First-principles data

When the gas-phase dissociation AlMe3(PH3) → AlMe2(PH3) + CH3 is calculated with PBE0-D3(BJ)//ωB97X-D3(BJ) (remark: not checked against measurements), the bond dissociation energy at 0 K is 3.35 eV. When the gas-phase dissociation IMe → C4H5N2 (SMILES C[N+]1=[C-][N]C=C1) + CH3 (parent molecule: 1,3-dimethylimidazol-2-ylidene) is calculated with PBE0-D3(BJ)//ωB97X-D3(BJ) (remark: not checked against measurements), the bond dissociation energy at 0 K is 3.13 eV. When the vapor-phase elimination of atomic Cl from BCl2(NSi2H6) to give BCl(NSi2H6) is calculated with CCSD(T)//ωB97X-D3(BJ) (remark: not checked against measurements), the bond dissociation energy at 0 K is 5.10 eV. We ran CCSD(T)//ωB97X-D3(BJ) on the gas-phase dissociation InHMe2 → InMe2 + H (remark: not checked against measurements) and found that its bond dissociation energy at 0 K is 3.02 eV. We ran CCSD(T)//ωB97X-D3(BJ) on the vapor-phase elimination of atomic Cl from YFCl2 to give YFCl (remark: not checked against measurements) and found that its bond dissociation energy at 0 K is 5.29 eV. We ran r2SCAN-D4//ωB97X-D3(BJ) on the gas-phase dissociation Ni(CO)3(thf) → Ni(CO)2(thf) + CO (thf: tetrahydrofuran) (remark: not checked against measurements) and found that its bond dissociation energy at 0 K is 1.34 eV. When the gas-phase dissociation ReF → Re + F is calculated with ωB97M-V//ωB97X-D3(BJ) (remark: not checked against measurements; includes a large, rough spin-orbit shift; a ground state's spin is unsure), the bond dissociation energy at 0 K is 4.48 eV. When the gas-phase dissociation Co(CO)(NO)(PH3) → Co(NO)(PH3) + CO is calculated with B2GP-PLYP-D3(BJ)//ωB97X-D3(BJ) (remark: not checked against measurements), the bond dissociation energy at 0 K is 1.63 eV. When the gas-phase dissociation SnMe3(SiMe3) → SnMe2(SiMe3) + CH3 is calculated with ωB97M-V//ωB97X-D3(BJ) (remark: not checked against measurements), the bond dissociation energy at 0 K is 2.89 eV. When the gas-phase dissociation GeEt → Ge + C2H5 is calculated with B2GP-PLYP-D3(BJ)//ωB97X-D3(BJ) (remark: not checked against measurements; an atom's spin-orbit lowering may be too small), the bond dissociation energy at 0 K is 2.42 eV. We ran r2SCAN-D4//ωB97X-D3(BJ) on the vapor-phase elimination of atomic F from CHF2CF2CH2F to give CHF2CFCH2F (parent molecule: 1,1,2,2,3-pentafluoropropane) (remark: not checked against measurements) and found that its bond dissociation energy at 0 K is 4.86 eV. We ran ωB97M-V//ωB97X-D3(BJ) on the gas-phase dissociation RhH(CO)4 → Rh(CO)4 + H (remark: not checked against measurements) and found that its bond dissociation energy at 0 K is 2.90 eV. When InCl3(NH3) → InCl3 + NH3 (gas phase) is calculated with CCSD(T)//ωB97X-D3(BJ) (remark: not checked against measurements), the bond dissociation energy at 0 K is 1.24 eV. When the vapor-phase elimination of atomic Cl from NCl2Br to give NClBr is calculated with r2SCAN-D4//ωB97X-D3(BJ) (remark: not checked against measurements), the bond dissociation energy at 0 K is 1.36 eV. When the gas-phase dissociation InH2(hmds) → InH(hmds) + H (hmds: bis(trimethylsilyl)amido) is calculated with r2SCAN-D4//ωB97X-D3(BJ) (remark: not checked against measurements), the bond dissociation energy at 0 K is 2.81 eV. We ran CCSD(T)//ωB97X-D3(BJ) on the gas-phase dissociation GaHBr → GaH + Br (remark: not checked against measurements) and found that its bond dissociation energy at 0 K is 2.27 eV. When the gas-phase dissociation V(CF3)Cl3 → V(CF3)Cl2 + Cl is calculated with PBE0-D3(BJ)//ωB97X-D3(BJ) (remark: not checked against measurements), the bond dissociation energy at 0 K is 3.27 eV. When the gas-phase dissociation MoMeCl2 → MoMeCl + Cl is calculated with PBE0-D3(BJ)//ωB97X-D3(BJ) (remark: not checked against measurements), the bond dissociation energy at 0 K is 4.06 eV. We ran ωB97M-V//ωB97X-D3(BJ) on the vapor-phase elimination of atomic O from AsOF2 to give AsF2 (remark: not checked against measurements) and found that its bond dissociation energy at 0 K is 3.32 eV. When the vapor-phase elimination of atomic F from SiHF2Br to give SiHFBr is calculated with CCSD(T)//ωB97X-D3(BJ) (remark: not checked against measurements), the bond dissociation energy at 0 K is 6.82 eV. We ran CCSD(T)//ωB97X-D3(BJ) on the gas-phase dissociation SiHMe(OEt)2 → SiHMe(OEt) + OEt (remark: not checked against measurements; a structure keeps a stray imaginary mode) and found that its bond dissociation energy at 0 K is 5.18 eV. We ran r2SCAN-D4//ωB97X-D3(BJ) on the gas-phase dissociation TaPhF4 → TaF4 + Ph (remark: not checked against measurements) and found that its bond dissociation energy at 0 K is 3.37 eV. When the gas-phase dissociation Si(OH)2(OMe)2 → Si(OH)2(OMe) + OCH3 is calculated with PBE0-D3(BJ)//ωB97X-D3(BJ) (remark: not checked against measurements), the bond dissociation energy at 0 K is 5.00 eV. We ran ωB97M-V//ωB97X-D3(BJ) on the gas-phase dissociation WCp(CO)2(NO) → WCp(CO)2 + NO (remark: not checked against measurements; far from the other functionals; a ground state's spin is unsure) and found that its bond dissociation energy at 0 K is 3.75 eV. When the gas-phase dissociation AuMe(NH3) → Au(NH3) + CH3 is calculated with CCSD(T)//ωB97X-D3(BJ) (remark: not checked against measurements), the bond dissociation energy at 0 K is 3.38 eV. When the gas-phase dissociation ZnMe(CH2tBu) → ZnMe + CH2tBu is calculated with r2SCAN-D4//ωB97X-D3(BJ) (remark: not checked against measurements), the bond dissociation energy at 0 K is 2.80 eV. We ran ωB97M-V//ωB97X-D3(BJ) on the gas-phase dissociation MoF5(SH) → MoF4(SH) + F (remark: not checked against measurements) and found that its bond dissociation energy at 0 K is 2.84 eV. We ran r2SCAN-D4//ωB97X-D3(BJ) on the gas-phase dissociation BMe2(NH3) → BMe2 + NH3 (remark: not checked against measurements) and found that its bond dissociation energy at 0 K is 0.85 eV. When the gas-phase dissociation Nb(NtBu)H → NbH + NtBu is calculated with r2SCAN-D4//ωB97X-D3(BJ) (remark: not checked against measurements), the bond dissociation energy at 0 K is 5.24 eV. We ran PBE0-D3(BJ)//ωB97X-D3(BJ) on the gas-phase dissociation IrCp(C2H4) → Ir(C2H4) + Cp (remark: not checked against measurements) and found that its bond dissociation energy at 0 K is 3.89 eV. We ran B2GP-PLYP-D3(BJ)//ωB97X-D3(BJ) on the vapor-phase elimination of atomic O from NiO(OH) to give Ni(OH) (remark: not checked against measurements; spin-contaminated; an electronic state is unsure) and found that its bond dissociation energy at 0 K is 3.91 eV. When the gas-phase dissociation Fe(C4H6) → Fe + 1,3-C4H6 (ligand: butadiene) is calculated with r2SCAN-D4//ωB97X-D3(BJ) (remark: not checked against measurements), the bond dissociation energy at 0 K is 1.59 eV.